{"formula": "La2Rh3Si5 (lanthanum rhodium silicide)", "sg": "Ibam", "case": "relaxed using the r2SCAN functional, c the shortest axis and b the longest", "xc": "HSE", "average carrier speed at the Fermi level [×10⁵ m/s]": 4.22}
{"formula": "SrAl2Ge2", "sg": "P-3m1", "case": "r2SCAN structure", "xc": "r²SCAN+SOC", "remark": "its Fermi surface is small, so slight doping could change this greatly; it has a gap, or nearly one, in some functional, so may be no metal", "average carrier speed at the Fermi level [×10⁵ m/s]": 3.54}
{"formula": "Mg2Hg intermetallic", "sg": "Pnma", "case": "r2SCAN-relaxed structure, b < a < c", "xc": "LAK", "average carrier speed at the Fermi level [×10⁵ m/s]": 10.8}
{"formula": "CrB-type AlHf", "sg": "Cmcm", "case": "crystal structure from r2SCAN, cell edges a, c, b in order of increasing length", "xc": "LAK", "average carrier speed at the Fermi level [×10⁵ m/s]": 6.27}
{"formula": "L21 SnNi2Mg", "case": "r2SCAN lattice parameters and atomic positions", "xc": "r²SCAN+SOC", "average carrier speed at the Fermi level [×10⁵ m/s]": 7.09}
{"formula": "YNi4P2 (yttrium nickel phosphide)", "sg": "P4_2/mnm", "case": "r2SCAN lattice parameters and atomic positions", "xc": "HSE", "average carrier speed at the Fermi level [×10⁵ m/s]": 3.67}
{"formula": "L21 Zn2AuCu", "case": "r2SCAN lattice parameters and atomic positions", "xc": "LAK", "remark": "the lattice has imaginary phonons at 295 K in one or more functionals", "average carrier speed at the Fermi level [×10⁵ m/s]": 14.5}
{"formula": "L12 Ni3Ge", "sg": "Pm-3m", "case": "r2SCAN structure", "xc": "r²SCAN+SOC", "average carrier speed at the Fermi level [×10⁵ m/s]": 1.82}
{"formula": "cubic Ti2C", "case": "r2SCAN lattice parameters and atomic positions", "xc": "HSE", "average carrier speed at the Fermi level [×10⁵ m/s]": 4.47}
{"formula": "HfCo2Si2 (hafnium cobalt silicide)", "sg": "I4/mmm", "case": "r2SCAN lattice parameters and atomic positions", "xc": "GGA-PBEsol", "average carrier speed at the Fermi level [×10⁵ m/s]": 4.90}
{"formula": "ScHCl", "sg": "R-3m", "case": "r2SCAN lattice parameters and atomic positions", "xc": "GGA-PBEsol", "remark": "without dispersion, so weakly bound layers or chains may lie too far apart", "average carrier speed at the Fermi level [×10⁵ m/s]": 2.58}
{"formula": "LiRh2Ge (lithium rhodium germanide)", "sg": "Fm-3m", "case": "r2SCAN lattice parameters and atomic positions", "xc": "GGA-PBEsol", "average carrier speed at the Fermi level [×10⁵ m/s]": 8.52}
{"formula": "ZrCo3B2 (zirconium cobalt boride)", "sg": "P6/mmm", "case": "r2SCAN lattice parameters and atomic positions", "xc": "LAK", "remark": "the lattice has imaginary phonons at 295 K in one or more functionals", "average carrier speed at the Fermi level [×10⁵ m/s]": 4.76}
{"formula": "Y3WB7 (yttrium tungsten boride)", "sg": "Cmcm", "case": "crystal structure from r2SCAN, cell edges a, c, b in order of increasing length", "xc": "r²SCAN", "average carrier speed at the Fermi level [×10⁵ m/s]": 3.38}
{"formula": "Pd3P (palladium phosphide)", "sg": "Pnma", "case": "relaxed using the r2SCAN functional, c the shortest axis and b the longest", "xc": "GGA-PBEsol", "average carrier speed at the Fermi level [×10⁵ m/s]": 4.80}
{"formula": "KAu4Sn2", "sg": "I-4c2", "case": "r2SCAN structure", "xc": "GGA-PBEsol", "average carrier speed at the Fermi level [×10⁵ m/s]": 7.78}